Calculated properties

tetragonal SnCa4Te5 (No. 139) by r2SCAN+SOC → electron effective mass 0.11 m0